ωB97X-D3(BJ) run on gas-phase protolysis Pt(MeCp)(CH3)2F + HF → Pt(MeCp)(CH3)F2 + CH4 finished: Pt–F internuclear separation for the new bond in the first-listed product = 1.96 Å, first-product Mayer bond order for the newly created Pt–F bond = 0.65, Hirshfeld partial charge on the Pt atom of the first product = 0.59 e, r(H–C) for the bond formed in the second product = 1.10 Å, H-C Mayer BO (bond formed, product 2) = 1.00